Within LAK on r2SCAN geometries, an In atom (bonded to 6 O; 3.03 Å from the defect) at interstitial H (charge -1; as H on metal; nearest metals In at 1.7 Å, In at 3.0 Å, Ga at 3.1 Å, Ga at 3.3 Å and Ga at 3.6 Å) in amorphous In-Ga-Zn oxide (In:Ga:Zn = 2:3:1) (remark: such values missed their lab check, which had only other elements; a learned potential made the glass; usually not the lowest form at this charge) is found to have a quadrupole coupling C_Q of ¹¹⁵In of 103 MHz. the gas-phase dissociative electron attachment e⁻ + Hf(OMe)4(thf) → Hf(OMe)3(thf)⁻ (as loosely held pieces) + OCH3 (thf: tetrahydrofuran) was studied in r2SCAN-D4//ωB97X-D3(BJ) (remark: not checked against measurements), where its thermochemical threshold energy at 0 K equals 4.87 eV. diffusion of the interstitial Al along the Σ5 (310)[001] symmetric tilt grain boundary in rock-salt TiN was studied in RPBE (remark: not checked against measurements), where its migration barrier (along [001]) equals 3.35 eV, its migration barrier (along [1-30]) equals 3.21 eV, its migration barrier in the easiest direction minus the bulk's equals 1.46 eV and its migration barrier in the easiest direction minus the bulk's, plus the segregation energy equals -4.70 eV. interstitial H in amorphous In-Ga-Sn-Zn oxide (In:Ga:Sn:Zn = 2:1:1:2) (simulation cell of 145 atoms, sample ID 2) was studied in DD-PBE0 + transition-state theory with r2SCAN prefactors (remark: a learned potential made the glass; the activation energy is too high, to judge by measurements on In-Ga-Zn oxides), where its log10 of the defect's diffusivity in cm²/s (charge +1, at 100 °C) equals -18.6, its log10 of the defect's diffusivity in cm²/s (charge +1, at 200 °C) equals -14.9, its log10 of the defect's diffusivity in cm²/s (charge +1, at 300 °C) equals -12.5 and its log10 of the defect's diffusivity in cm²/s (charge +1, at 400 °C) equals -10.9. A substitutional Co impurity at the La site (CoLa) in hexagonal La2O3 (charge +3, spin 5/2, about Cs symmetry, nucleus: La with 6 O at 2.33 to 2.63 Å, 3.56 Å from the atom with the most spin) was studied in HSE06 (remark: hardly checked against measurements for such a metal; a lower, rearranged state exists; the isotropic part lacks core polarization), where its isotropic ¹³⁹La hyperfine coupling a equals 2.54 MHz and its axial ¹³⁹La hyperfine coupling b (A∥ = a + 2b) equals 1.39 MHz. Within HSE06 on r2SCAN geometries, an In atom (bonded to 6 O; 2.57 Å from the defect) at an O vacancy with one H 4.0 Å away (charge -1; as H on metal; the missing O was bonded to 2 In and 1 Ga; the metals nearest to the vacant site are Zn at 1.7 Å, In at 2.0 Å, In at 2.5 Å, Zn at 3.0 Å and Ga at 3.5 Å) in a-InGaZnO4 cooled at a rate of 270 × 10¹² K/s (remark: such values missed their lab check, which had only other elements; a learned potential made the glass; it may ionize in a larger cell; metals trap two of the electrons, and in HSE06 such forms are almost never as stable as charge +1; the sign means little, as η is near 1) is found to have a quadrupole coupling C_Q of ¹¹⁵In of -324 MHz. Within r2SCAN+rVV10 on rev-vdW-DF2 geometries, an ordered monolayer of the silanetriol C6H7F9O3Si (O-H* + R-Si(OH)3 → O-Si(OH)2R* + H2O, R = 1H,1H,2H,2H-perfluorohexyl) on 4H-SiC(0001), with one OH on each top Si atom (3.49 molecules per nm², 2 per cell) (remark: this kind of calculation missed its lab check; on the hexagonally stacked one of this polytype's two terraces; such changes were mostly too negative; the silanes aren't cross-linked; the uncoated slab has two close forms, which differ in work function) is found to have a change in work function on coating (the step in the vacuum level, with no band bending) of 1.42 eV. a single interstitial Ag atom in a-La2Si2O7 (-1 charge state, Fermi level at the middle of the gap, averaged over supercells using the most stable site in each) was studied in PBEsol on r2SCAN geometries (remark: not checked against measurements; a learned potential made the glass), where its solution energy (against bulk Ag) equals 2.85 eV and its solution energy (against a free Ag atom) equals -0.24 eV.